Crystal, Space group, Case, Method, Lowest optical phonon frequency at Γ (imaginary shown as negative) [cm-1]
AlF₅Mn, "Immm, No. 71", +2.4% biaxial (100) strain at constant perpendicular cell length, CHGNet 0.3.0 (machine-learned potential), 63.07